Simulation summary

Mg$_3$GeO$_5$ (No. 63) by DFT (r2SCAN) => E$_f$ -2.52 eV per atom
Sn$_2$Ge$_2$Sb$_5$ (No. 191) by r2SCAN+rVV10 => E$_f$ 0.24 eV per atom
PdSc$_2$O$_4$ (No. 14) by DFT (r2SCAN) => E$_f$ -2.82 eV per atom
Ti$_2$AuGa (No. 59) by DFT (r2SCAN) => E$_f$ -0.51 eV per atom
Ru$_2$SiO$_6$ (No. 113) by DFT (r2SCAN) => E$_f$ -1.72 eV per atom
Ba$_4$CaGe (No. 8) by DFT (r2SCAN) => E$_f$ -0.24 eV per atom
MnZr$_3$N$_5$ (No. 10) by DFT (r2SCAN) => E$_f$ -1.50 eV per atom
Zn$_2$Nb$_2$Se$_5$ (No. 143) by r2SCAN+rVV10 => E$_f$ -0.88 eV per atom
Cr$_2$Ge (No. 140) by DFT (r2SCAN) => E$_f$ 0.09 eV per atom
KAl2SbO6 (C2/m) by DFT (r2SCAN) => E$_f$ -2.53 eV per atom
Ca2AlAsO6 (P21/c) by HSEsol => E$_f$ -2.67 eV per atom
CuWO3 (Cm) by DFT (r2SCAN) => E$_f$ -1.81 eV per atom